Computed values

compound & case & method & remark & migration barrier (in all three dimensions) [eV] \\
\hline
SiC & vacancy-mediated sulfur diffusion on the silicon sublattice, 3C, 1+ charge state, unpaired electrons: 1 & RPA+ on r2SCAN's orbitals & r2SCAN's gap at that k-point is only 0.49 eV in one structure, and the RPA is unsure at small gaps; The program warned of lost_moment; this method missed its lab check & 6.13 \\
Al2O3 & Pt_i migration, corundum, 2+ charge state, unpaired electrons: 2 & RPA+ on r2SCAN's orbitals & If the spin changes on the way, to 0 unpaired electrons, the barrier in r2SCAN could be as low as 1.50 eV; If the spin changes on the way, to 0 unpaired electrons, the barrier in HSE06 could be as low as 1.47 eV; this method missed its lab check & 2.89 \\